- hydroxylated (101) face of α-cristobalite (SiO2) bearing 4.9 Q³ silanols per nm², etch step (*O)2HfF2 + H2O(g) → (*O)HfF2(OH) + *OH (H2O breaking the Hf-O back bond; once the site has reacted with 1 HF; Hf in place of the reacting Si atom; the site also has a dative bond to *OH), 1.63 nm² surface cell: transition-state theory on RPBE//r2SCAN+rVV10 (remark: r2SCAN+rVV10 missed its lab check on barriers) log₁₀ of the barrier-crossing rate (s⁻¹ per free site) from the gas phase at 250 °C and 1 Torr -3.0, log₁₀ of the barrier-crossing rate (s⁻¹ per free site) from the gas phase at 600 °C and 1 Torr -0.9, log₁₀ of the surface reaction rate constant k (s⁻¹) from the adsorbed state at 25 °C -2.4, log₁₀ of the surface reaction rate constant k (s⁻¹) from the adsorbed state at 250 °C 3.9, log₁₀ of the surface reaction rate constant k (s⁻¹) from the adsorbed state at 600 °C 7.3
- Si(111) terminated with one F per outermost Si atom, etch step (*Si)3SiF + CF2(g) → (*Si)2SiF-CF2-*Si (CF2 inserting into the Si-Si back bond), 1.15 nm² surface cell: transition-state theory on HSE06-D3(BJ)//r2SCAN+rVV10 (remark: r2SCAN+rVV10 missed its lab check on barriers) log10 r (r in s⁻¹ per free site) from the gas phase at 1 Torr, 25 °C -3.1, log10 r (r in s⁻¹ per free site) from the gas phase at 1 Torr, 250 °C -1.3, log10 r (r in s⁻¹ per free site) from the gas phase at 1 Torr, 600 °C -0.2